According to PBEsol, NiAu2AgSn4 in P2/m has a formation enthalpy of -0.19 eV/atom.
According to PET-OMat-S (machine-learned potential), InGa$_{4}$P$_{2}$Sb$_{3}$ in R3m (-1.5% (0001) biaxial strain) has a V/N of 26.8 Å^3/atom.